Computed values

LiCo5Al6 (Cmmm) | r²SCAN | volume 11.7 Å³ per atom
GaSiO3 (I41/a, no. 88) | r²SCAN | volume 15.8 Å³ per atom
FeCeGe3 (I4mm, no. 107) | r²SCAN | volume 18.6 Å³ per atom
GaTmBa2Se5 (Cmc21, no. 36) | r²SCAN | volume 29.4 Å³ per atom